| crystal | space group | theory | formation energy per atom [eV/atom] | expt. |
|---|---|---|---|---|
| Ag₃Mg₄F₁₂ | Im3̄, No. 204 | DFT-r2SCAN | -2.86 | - |
| SiAs₂Te₄ | R3̄m, No. 166 | r²SCAN+rVV10 | 0.07 | - |
| Tl₃InF₆ | Fm3̄m, No. 225 | DFT-r2SCAN | -2.25 | - |
| BaAl(BO₃)F₂ | P6̄2c, No. 190 | DFT-r2SCAN | -3.45 | - |
| Ag₂InBS₄ | I4̄, No. 82 | DFT-r2SCAN | -0.45 | - |
| InSbSe₄ | P2/m, No. 10 | r²SCAN+rVV10 | -0.34 | - |
| Ba₂Mg₂As₃ | C2/m, No. 12 | r²SCAN+rVV10 | -1.19 | - |
| CsCl-type BaTe | - | r²SCAN+rVV10 | -1.97 | BaTe (Fm-3m): formation enthalpy -64.4 kcal/mol (298 K) |
| VTe2 | C2/m | r²SCAN+rVV10 | -0.45 | - |
| MnHfF6 | R-3 | r²SCAN+U | -3.67 | - |
| alpha-CsHF2 | I4/mcm | DFT-r2SCAN | -2.41 | formation enthalpy -923.8 kJ/mol (single crystal, 298 K) |
| 1T-PtS₂ | - | r²SCAN+rVV10 | -0.44 | formation enthalpy -26.64 kcal/mol, or -0.3851 eV/atom (298 K) |
| Zn₂Ge₃O₈ | C2/m, No. 12 | DFT-r2SCAN | -1.75 | - |
| ureyite (NaCrSi₂O₆) | - | r²SCAN+U | -2.83 | - |
| Na₂PdSe₂ | Cmc2₁, No. 36 | DFT-r2SCAN | -0.95 | - |
| Mn₃(AsO₄)₂ | P2₁/c, No. 14 | r²SCAN+U | -1.82 | Mn3(AsO4)2 (phase not stated): formation enthalpy -2366.3 kJ/mol (single crystal, 298.15 K) |
| SnTa₃S₆ | P6₃/mcm, No. 193 | DFT-r2SCAN | -1.14 | - |
| CaTi2O4-type MgAl₂O₄ | - | DFT-r2SCAN | -3.16 | MgAl2O4 (spinel, Fd-3m): formation enthalpy -549.5 kcal/mol (298.15 K, activity-corrected Al-Mg melt equilibrium) |
| GaCr₅Se₈ | F4̄3m, No. 216 | DFT-r2SCAN | -0.81 | - |
| LaMnOSe2 | C2/m | DFT-r2SCAN | -2.10 | - |
| Ca₄Ir₆O₁₉ | I23, No. 197 | DFT-r2SCAN | -1.52 | - |
| SrNb4O6 | P4/mmm | DFT-r2SCAN | -2.64 | - |
| NiPdTe | Pnma, No. 62 | DFT-r2SCAN | -0.24 | - |
| Sm₂SnS₅ | Pbam, No. 55 | DFT-r2SCAN | -1.69 | - |
| CaLaCuSe₂S | Cmcm, No. 63 | DFT-r2SCAN | -1.80 | - |
| K₂NiP₂ | Cmcm, No. 63 | DFT-r2SCAN | -0.58 | - |
| K₂Sn₂S₅ | C2/c, No. 15 | r²SCAN+rVV10 | -0.93 | - |
| Cs₂AgBiCl₆ double perovskite | Fm3̄m, No. 225 | r²SCAN+rVV10 | -1.65 | - |
| YNi₂P₂ | I4/mmm, No. 139 | DFT-r2SCAN | -1.09 | - |
| NaPr₂OsO₆ | P2₁/c, No. 14 | DFT-r2SCAN | -2.58 | - |
| NaAlW₂O₈ | C2/c, No. 15 | DFT-r2SCAN | -2.52 | - |
| AgMnF₆ | P1̄, No. 2 | r²SCAN+U | -2.08 | - |